Computed values

formula	case	functional	remark	shortest O–Hf bond length [Å]	maximum bond distance r_max(O–Hf) [Å]	surface–adsorbate O–Hf bond length [Å]
hydroxylated (001) face of monoclinic-phase HfO₂ bearing 7.6 bridging OH groups per square nanometer	surface O atom (bonded to 2 Hf, and to Hf of the adsorbate; 0.5 Å below the adsorbate-free surface's top heavy atom; one of 2 alike) beside the adsorbed product of the step O-H* + (O)2HfCl2* → (O)3HfCl* + HCl (earlier: HfCl4 binds at O-H and loses Cl as HCl, then the grafted group loses Cl as HCl to another O-H), adsorbed at a surface density of 0.95 × 10¹⁴ per cm²	r2SCAN+rVV10	the product may have lower forms	2.09	2.12	2.07